Computed values

| formula | space group | system | functional | result |
|---|---|---|---|---|
| TiRh4Zn2Ge | No. 123 | - | r²SCAN | density ρ 10.12 g/cc; mean nearest-neighbour (NN) spacing 2.592 angstrom; cell parameter a 4.211 angstrom; c 6.134 angstrom; mean distance d_avg of the 8 nearest atoms from the Ge site 2.579 angstrom |
| La6As3PSe2 | C2 | - | SevenNet-0 (machine-learned potential) | speed of sound (shear waves, polycrystal) 2.117 km s⁻¹; elastic Debye temperature θ_D 230.1 K |
| Zr2CrMnFe2 | No. 12 | - | GGA-PBEsol | formation energy per atom -0.22 eV per atom |
| molybdenum trisulfide (MoS3) | No. 74 | under biaxial strain of +2% in the (001) plane | r2SCAN+SOC | volume per atom 19.6 A^3/atom |